formula & space group & theory & result \\
\hline
monoclinic Cs2RbNpBr6 (cesium rubidium neptunium bromide) & P21/c & r2SCAN+rVV10 & m(Np) 3.76 μ_B \\
trigonal TaNb3C2As2 & P3m1 & r2SCAN & CIELAB lightness L* 77; CIELAB a* 1; CIE 1976 b* coordinate 7; chroma C* 7 \\
monoclinic MnCrS4 (manganese chromium sulfide) & C2/m & r2SCAN+rVV10 & ρλ product along the least favorable axis 43.0 ×10⁻¹⁶ Ω m²; spin polarization P of the electric current 58 % \\
rhombohedral UCm6O12 & R-3 & r2SCAN & energy above the convex hull 0.0 meV atom⁻¹; cohesive energy 6.84 eV per atom; theoretical density 10.84 g/cm³; total magnetic moment 0.00 μB per formula unit; formation energy with SOC -3.554 eV per atom \\
monoclinic TlCuPuBr6 (thallium copper plutonium bromide) & C2/c & r2SCAN+U+rVV10 & maximum sphere-projected spin moment 4.25 μ_B \\
rhombohedral MgNiGa6 intermetallic & R-3m & r2SCAN & CIELAB lightness L* 87; CIELAB a* -4; CIE 1976 b* coordinate 0.00; chroma C* 4 \\
monoclinic Nb2PtTe6 (niobium platinum telluride) & C2/m & r2SCAN+rVV10 & atomic volume 27.3 Å^3/atom \\
hexagonal MgAg2Ga intermetallic & P63/mmc & r2SCAN & spectral width of the indefinite-permittivity range 0.00 eV; average interband dielectric loss factor ε″ over the 800–2500 nm band 23 \\
triclinic Ag4CuSe4 (silver copper selenide) & P1 & r2SCAN+rVV10 & DOS at E_F 0.30 per eV per atom \\
orthorhombic Zr3Rh5 intermetallic & Cmcm & r2SCAN & nearest-neighbour Zr–Rh distance 2.59 angstrom; nearest-neighbour Rh–Rh distance 2.79 angstrom \\
monoclinic Cu4MnSi2S7 & C2 & r2SCAN & relative change in magnetic moment per unit volumetric strain, (dM/M)/(dV/V) 0.06; incompressibility K 84.9 GPa \\
monoclinic Ba4PdZn intermetallic & C2/c & r2SCAN & magnitude of the Zn quadrupole coupling constant 5.97 MHz; maximum zinc nuclear quadrupole resonance (NQR) frequency 1.66 MHz \\
Y6CoNi & Pmc21 & r2SCAN & m(Co) 0.43 μ_B; m(Ni) 0.09 μ_B \\
orthorhombic CaLaZn4 intermetallic & Immm & r2SCAN & intensity reflection coefficient at 450 nm 59 %; intensity reflection coefficient at 550 nm 62 %; intensity reflection coefficient at 633 nm 69 %; intensity reflection coefficient at 650 nm 70 % \\
beta-MgAgSb & - & r2SCAN & N(E_F) with SOC 0.10 per eV per atom \\
monoclinic KAgBeBr4 (potassium silver beryllium bromide) & P21/m & r2SCAN+rVV10 & number of 3p electrons per potassium atom in filled states 6.0; mean energy of the filled potassium 3p states measured from the valence band edge -12.66 eV; number of 4d electrons per silver atom in filled states 9.9; mean energy of the filled silver 4d states measured from the valence band edge -1.73 eV; number of 4p electrons per bromine atom in filled states 5.4; mean energy of the filled bromine 4p states measured from the valence band edge -2.03 eV \\